DFT-r2SCAN predicts that ordered Sc0.75Al0.25N [Cmmm] has a cell parameter a of 6.217 angstrom, a cell parameter along the b axis of 8.850 angstrom and a c lattice constant of 3.117 angstrom. PBE+D3 predicts that CsRbClBr [P4/mmm] has a V/N of 45.2 Å³/atom.